First-principles data

Mn3Zr2Si [P63/mmc, #194] by r2SCAN → calculated band gap Eg 0.00 eV
Zr10Pb3B14Bi [P3m1, #156] by r2SCAN → volume 14.1 Å^3/atom
Sn2Te3 [R-3m], (0001) surface by PBEsol → E_vac − EF 4.87 eV
Pt26Sc5Te10 [P2/m, #10] by r2SCAN → calculated band gap Eg 0.00 eV
InSr5 [Cmcm, #63] by r2SCAN → formation energy per atom -0.20 eV/atom
K2PdSi5S12 [P4/mbm] by r2SCAN → G 9 GPa, Young's modulus (Y) 21 GPa
MoNbS4 [Pmmn, #59], spin-unpolarized by r2SCAN → crystal density 4.50 g cm⁻³, atomization energy per atom 5.06 eV/atom, electronic density of states at the Fermi level N(EF) 0.39 per eV per atom
Bi7Se11 [R-3m, #166] by optB88-vdW → volume 29.6 Å^3/atom
CdCa3O4 [I4/mmm, #139] by r2SCAN → volume 13.6 Å^3/atom
GaIn2Ni2 [P-3m1, #164], (0001) surface, spin-unpolarized by r2SCAN → E_vac − EF 4.11 eV
Nb5Sb4 [I4/m, #87], (110) surface, slab: large by RPBE → energy of hydrogen adsorption with the revised Perdew–Burke–Ernzerhof (RPBE) functional 0.31 eV, ΔE_ads(OH) at the RPBE level -0.60 eV, H adsorption energy minus OH adsorption energy (RPBE) 0.91 eV
AgCu3Th2 [P6/mmm, #191] by r2SCAN → volume 20.2 Å^3/atom